DFT results

In₅GaP₄As₂ in P3m1, #156, neutral arsenic on the indium site (AsIn) (site 5 of 5), 36 atoms/cell by TASK -> net spin magnetization integrated over the cell 0.000 μB, highest spin moment of any atom 0.008 μB
KZnP in P63/mmc, (11-20) surface, 4.0 Å film by HISS (remark: doubtful: it includes the strain energy of another functional's geometry) -> surface formation energy 0.49 J/m²
Fe₃Co₂Pd₄Ni₃ in Pmm2, #25 by GGA-PBEsol -> average DOS within approximately ±0.4 eV of the Fermi level 0.808 states/eV per atom, near-E_F spin polarization -55.68 %, highest spin moment of any atom 3.083 μB
MoRu₅ in P6̄m2, #187, nickel atom occupying a ruthenium lattice site (NiRu) (site 4 of 6), with 10% nickel by r²SCAN -> average DOS within approximately ±0.4 eV of the Fermi level 0.931 states/eV per atom
V₄Pd₅, (001)-oriented film, around 7 angstroms thick, outermost palladium swapped out for nickel by GGA-PBEsol -> work function φ 4.29 eV
antimony selenoiodide in P2₁/c, #14, bromine atom occupying an iodine lattice site (BrI), substituted fraction x = 1/12 by r²SCAN+D4 (remark: doubtful: it includes the strain energy of another functional's geometry) -> substitution energy -0.29 eV
Sc₅MnCu₄(101) surface in P4/mmm, #123, film thickness 12.5 Å by GGA-PBEsol -> average DOS within approximately ±0.2 eV of the Fermi level 0.913 states/eV per atom, near-E_F spin polarization -11.25 %, highest spin moment of any atom 2.487 μB
Ag₂Cu₃ in I4/mmm, #139 by EAM (force field) -> V/N 14.4 Å3/atom
V3W5 in Im-3m by r²SCAN -> V/N 14.9 Å3/atom
ScInW2O8 in P-3m1, neutral W vacancy, 36-atom cell, from the pure elements by GGA-PBEsol -> E_f 3.33 eV
molybdenum dioxide(111) surface in Fm3̄m, #225, film thickness 8.5 Å by r²SCAN -> ionization energy 5.31 eV
CuGe in P6₃/mmc, #194, neutral copper on the germanium site (CuGe), 32 atoms/cell by GGA-PBEsol -> average DOS within approximately ±0.4 eV of the Fermi level 0.324 states/eV per atom
Zn3Se2Te in I-4m2 by Stillinger-Weber (force field) -> V/N 24.7 Å3/atom
LaLuCu2O2Se2 in P4mm, P substituting for O, 1 in 8 by HSE (remark: doubtful: it includes the strain energy of another functional's geometry) -> substitution energy 7.97 eV
Ti3NbNi4 in I4mm by TM (remark: doubtful: it includes the strain energy of another functional's geometry) -> E_f -0.26 eV/atom
Ti3In in Fm-3m, neutral N interstitial, 32-atom cell by BEEF-vdW -> average DOS within approximately ±0.4 eV of the Fermi level 1.278 states/eV per atom, near-E_F spin polarization -10.78 %, highest spin moment of any atom 1.093 μB
Hf₃S₅Te in P31m, #157, ultrathin sheet, 4 monolayers by r²SCAN+D3(BJ) -> electron effective mass m* 0.46 m_e
RhPtGe in F-43m by GGA-PBEsol (remark: without LO-TO splitting) -> highest optical phonon frequency at Γ 248 cm^-1
Ca₄In₂Ga₂P₃N in I4mm, #107 by HSE (remark: doubtful: it includes the strain energy of another functional's geometry) -> E_f -0.69 eV/atom
Y₂NiF₈(110) surface in C2/m, #12, film thickness 11.0 Å by r²SCAN -> electron affinity 2.33 eV
Hf4Co7Ge6 in Im-3m by r²SCAN+SOC -> average DOS within approximately ±0.4 eV of the Fermi level 0.485 states/eV per atom
RhPdZnGa(110) surface in F4̄3m, #216, film thickness 17.0 Å by HSE -> theoretical electronic band gap 0.00 eV
Bi₂AsSe in R3̄m, #166, neutral bismuth vacancy (VBi), vs. pure elements, 28 atoms/cell by BLYP (remark: doubtful: it includes the strain energy of another functional's geometry) -> E_f -1.01 eV
SrCuGa2Al in I-4m2, (100) surface, 8.4 Å film by r²SCAN+SOC -> surface formation energy 1.07 J/m²
SnGe₅ in P2₁, #4, neutral hydrogen interstitial (Hᵢ), Sn-rich limit, 24-atom supercell by r²SCAN -> E_f 0.86 eV
Ca4MnHgO6 in C2/m by r²SCAN -> E_f -2.51 eV/atom
CaIn₂PbBr₆ in R3, #146 by LDA -> reciprocal of the direction-averaged inverse hole effective mass 2.384 m_e
CaGe₂As₂ in R3̄m, #166, ultrathin sheet, 2 monolayers by rVV10 -> cleaving energy 0.77 J/m²
Hf2ZrTiAsS7 in P1, far pair by r²SCAN+D3(BJ) -> unit-cell parameter a 7.193 Å, b-axis lattice constant 7.193 Å, cell parameter along the c axis 12.04 Å, minimum distance between the two arsenic atoms 4.834 Å
Ba₂CN₂BrI in Cm, #8, neutral bromine vacancy (VBr), 28 atoms/cell by GGA-PBEsol -> average displacement of first-nearest-neighbor atoms away from the defect site -0.017 Å, largest displacement magnitude among host-lattice atoms 0.209 Å
CsRb2Ag3Bi2 in R-3m, Pt substituting for Ag, 1 in 12 by HSE12s -> theoretical largest gap near E_F 0.672 eV, net spin magnetization integrated over the cell 1 μB, highest spin moment of any atom 0.285 μB
Ti₃Cu₂ in I4/mmm, #139 by LDA (remark: doubtful: it includes the strain energy of another functional's geometry) -> E_f -0.08 eV/atom